alpha-germanium, S_Ge–Bi_Ge center, at the measured lattice, charge 0, spin 1/2, about Cs symmetry, nucleus: Bi with 3 Ge at 2.69 to 2.72 Å, part of the defect, 3.58 Å from the atom with the most spin / DD-PBE0 on HSE06 geometries (remark: this charge is never the stable one; sensitive to the k-mesh; the isotropic part lacks core polarization) / Fermi contact hyperfine coupling of ²⁰⁹Bi 253 MHz / b for ²⁰⁹Bi (A∥ = a + 2b) -4.36 MHz